| Crystal | System | Functional | Remark | Result |
|---|---|---|---|---|
| Ga vacancy (V_Ga) near the heterojunction of pseudomorphic Al0.5Ga0.5N with GaN(0001) | interface 1 between Ga-polar GaN (0001) and Al0.5Ga0.5N, 1.0 Å into the GaN, site with 4 N bonds, ε_F at VBM of GaN, α-Ga reference | r2SCAN meta-GGA | one site in one model; a broken-symmetry spin state; not checked against measurements | ΔE_f, charge state +1 7.39 eV |
| gaseous SnCl3Br | name: bromotrichlorotin | binary-encounter-Bethe (BEB) theory on G0W0 levels//ωB97X-D3(BJ) | not checked against measurements | electron ionization (EI) cross-section peak energy 66 eV |
| amorphous InGaO_x (In/Ga = 1/5) | O atom (bonded to 3 Ga; 3.14 Å from the defect) at interstitial H (charge -1; as H on metal; nearest metals Ga at 1.6 Å, Ga at 2.3 Å, Ga at 2.4 Å, Ga at 2.8 Å and Ga at 3.0 Å) | r2SCAN meta-GGA | such values missed their lab check; a learned potential made the glass; usually not the lowest form at this charge | oxygen-17 quadrupolar coupling C_Q 4.63 MHz; quadrupolar asymmetry 0.17 |
| amorphous GaZnO_x (Ga/Zn = 5/1) | O atom (bonded to 3 Ga; 2.99 Å from the defect) at an O vacancy holding two H (charge +2; as one H on metal and a hydroxyl; the missing O was bonded to 3 Ga; nearest metals Ga at 1.8 Å, Ga at 1.8 Å, Ga at 2.5 Å, Ga at 3.3 Å and Ga at 3.4 Å) | HSE06 on r2SCAN geometries | such values missed their lab check; a learned potential made the glass | oxygen-17 quadrupolar coupling C_Q 6.37 MHz |